Compound, Space group, Case, Functional, Remark, Result
MgZnSSe, P3m1, "(11-20) surface, 10.1 Å film", GGA-PBE, -, E_vac − E_CBM 3.59 eV
ordered Ge0.75Si0.25, No. 166, "point defect B_Si, 1 out of 8", r²SCAN, doubtful: it includes the strain energy of another functional's geometry, substitution energy 1.01 eV
AgAuI2 (11-20), No. 160, film thickness 6.8 Å, revPBE, "doubtful: the cells may differ in a second way, such as a distortion that only some of them made, so their differences needn't come from the stated change", ionization energy 5.52 eV
ordered W0.5Mo0.5Ge0.5Si1.5, No. 99, "point defect In_Ge, 1 out of 4", GGA-PBEsol, -, substitution energy 1.53 eV
Li4Cu2AgAl, R-3m, "(11-20) surface, 4.2 Å film", GGA-PBEsol, -, average distance from each atom to its closest neighbor 2.516 Å; film thickness (nucleus to nucleus) 3.425 Å; minimum interatomic distance 2.460 Å
ScGaGeSiO7, P1, -, r²SCAN, -, Debye temperature from elastic constants 569.7 K
ordered GaTe0.375Se0.125S0.5, -, ultrathin sheet, HSE06@PBE, doubtful, ionization energy 5.40 eV
tetragonal BaO3Pb (100), -, film thickness 9.0 Å, MACE-MPA-0 (machine-learned potential), -, surface energy σ 0.67 J/m²
4H-Se2Sn, -, "ultrathin sheet, N = 3 layers", PBE+D3(BJ), doubtful, ionization energy 5.86 eV
ordered Cd0.8Hg0.2Te0.4Se0.6, No. 8, -, r²SCAN, -, V/N 31.5 Å³ per atom
tetragonal AsGe, -, "neutral point defect Ge_i, cell size N_atoms = 32", vdW-DF-cx, -, density of states within about 0.4 eV of the Fermi energy 0.295 states/eV per atom
N3Sc2V, No. 164, -, optB88-vdW, -, density of states within about 0.4 eV of the Fermi energy 0.301 states/eV per atom
Ag7CuO4, No. 166, "neutral point defect Cu_Ag (site 3 of 3), cell size N_atoms = 24", GGA-PBE, -, "avg. 1NN radial relaxation around the defect (+ outward, − inward) -0.228 Å; largest atomic shift in the host crystal 0.228 Å"
GeHfO8Si2, No. 4, -, MACE-MPA-0 (machine-learned potential), -, V/N 18.3 Å³ per atom
Hf4C3N, Pm-3m, -, GGA-PBEsol, -, density of states within about 0.4 eV of the Fermi energy 0.194 states/eV per atom
rock-salt NZr (001), -, film thickness 11.4 Å, r²SCAN, -, surface energy σ 1.57 J/m²
O3ScY (010), No. 11, film thickness 7.5 Å, HSE, -, ionization energy 5.71 eV
HfO4Sn (010), No. 65, film thickness 10.2 Å, DFT-LDA, -, E_vac − E_CBM 6.08 eV
B3 HfN, -, -, GGA-PBEsol, -, density of states within about 0.4 eV of the Fermi energy 0.334 states/eV per atom
Ag2FeNi3O8, No. 166, -, MACE-MPA-0 (machine-learned potential), -, Voigt–Reuss–Hill shear modulus 30.54 GPa; E_VRH 85.20 GPa; elastic stiffness constant C11 189.8 GPa; elastic stiffness constant C12 114.7 GPa; elastic stiffness constant C13 102.0 GPa; elastic stiffness constant C33 199.1 GPa
CaClF (11-20), No. 194, film thickness 5.9 Å, r²SCAN, -, computed E_gap 5.70 eV
ordered In0.5Ga0.5N (11-20), No. 156, film thickness 8.4 Å, GGA-PBEsol, -, E_vac − E_CBM 4.69 eV
ordered W0.6Mo0.4 (010), No. 69, film thickness 4.5 Å, PW91, -, work function 4.59 eV
hexagonal close-packed Al, -, "neutral point defect Al_i, 48-atom simulation cell, with respect to the elemental phases", DFT-LDA, doubtful: it includes the strain energy of another functional's geometry, ΔEf 2.02 eV